Task: estimate the HSE06 result for Cu_Zn in wurtzite ZnO in P63mc, #186 (charge 0, spin 1/2, about Cs symmetry, nucleus: Zn with 4 O at 1.97 to 1.98 Å, 3.22 Å from the atom with the most spin, mean of 2 alike) (remark: its structure isn't quite that of the measured centre).
Answer: quadrupole coupling eQVzz/h of ⁶⁷Zn 1.60 MHz, field-gradient asymmetry η 0.12, net spin on the atom (in its Voronoi cell) 0.002 electrons, net p spin on the atom (in its PAW sphere) 0.001 electrons and net d spin on the atom (in its PAW sphere) 0.001 electrons

Task: estimate the DD-PBE0 on HSE06 geometries result for Zn_In in InGaZnO4 in P2/m, #10 (Ga and Zn ordered in rows, charge 0, spin 1/2, on the In site with 6 O at a mean 2.19 Å, about C2h symmetry, nucleus: Zn with 6 O at 2.04 to 2.29 Å, part of the defect, 2.04 Å from the atom with the most spin).
Answer: quadrupole coupling eQVzz/h of ⁶⁷Zn 9.17 MHz and net spin on the atom (in its Voronoi cell) 0.095 electrons